Computed values

With HSE06 on r²SCAN geometries, we obtain for an H atom (neighbours Ga at 1.58 Å (which has 3 O); nearest O at 2.70 and 2.77 Å; H at 2.23 Å) at an O vacancy holding two H (charge 0; as two H on metals; the missing O was bonded to 2 In and 1 Ga; nearest metals Ga at 1.8 Å, In at 2.3 Å, In at 2.4 Å, Ga at 3.2 Å and Ga at 3.4 Å) in amorphous InGaZnO4 of low density (5.24 g/cm³) (remark: such values missed their lab check, which had only other elements; a learned potential made the glass) a C_Q (e²qQ/h) of ²H of 0.077 MHz and an electric field gradient asymmetry parameter of 0.05.